First-principles data

Crystal  Symmetry  System  Theory  Bader charge of the Pt atom (defect charge -2) [e]
ordered Ga$_{0.125}$Al$_{0.875}$N  Cm  platinum interstitial, an ordered alloy  r2SCAN meta-GGA  -0.72